formula & case & theory & remark & distance from H to the nearest host atom [Å] & coordination number of H \\
\hline
added hydrogen atom in amorphous TiN & in the deepest energy well of each simulation box, averaged over boxes & r²SCAN & a learned potential made the glass & 1.88 & 3.5 \\
added hydrogen atom in amorphous Ti$_{35}$Si$_{22}$N$_{43}$ & in the deepest energy well of each simulation box, averaged over boxes & r²SCAN & a learned potential made the glass & 1.85 & 2.7 \\